{"compound": "pyrochlore Ru2Ca2O7", "method": "r2SCAN", "energy of the FM state above the lowest magnetic order (collinear or noncollinear) [meV per magnetic atom]": 134}
{"compound": "Ir7Fe", "space_group": "Fm-3m, No. 225", "method": "r2SCAN", "energy of the FM state above the lowest magnetic order (collinear or noncollinear) [meV per magnetic atom]": 117}
{"compound": "NiFeAs", "space_group": "Pm, No. 6", "method": "r2SCAN", "energy of the FM state above the lowest magnetic order (collinear or noncollinear) [meV per magnetic atom]": 73}
{"compound": "manganese chromite", "space_group": "Fd-3m, No. 227", "method": "r2SCAN", "energy of the FM state above the lowest magnetic order (collinear or noncollinear) [meV per magnetic atom]": 48}